Calculated properties

a Si dangling bond backed by two O and one Si near the SiO₂/Si(111) interface (1.4 Å into the amorphous SiO2 from interface 1, total charge +1, reaction: Si-H + H on an anion → bare Si + H2) was studied in HSE06 + transition-state theory with a kT/h prefactor (remark: one path at one site in one model; this method missed its lab check), where its base-10 logarithm of the reverse rate constant (s⁻¹) including zero-point energy at 125 °C equals 6.3 and its base-10 logarithm of the reverse rate constant (s⁻¹) including zero-point energy at 400 °C equals 9.2.